Computed values

At the r²SCAN+rVV10 level, Ca- and O-deficient CaTiO3 perovskite (1 V_Ca and 1 V_O in 8 formula units) (lowest-energy config. found, stress = 0, SG P1, pseudocubic a ≤ b ≤ c) (remark: not checked against measurements; the perovskite cell's tilts and polarity may come from its cation order; functionals give different space groups) shows a mean bond angle at the anions that join octahedra of 154.9 degrees and a largest deviation of a cell angle from 90° of 1.0 degrees.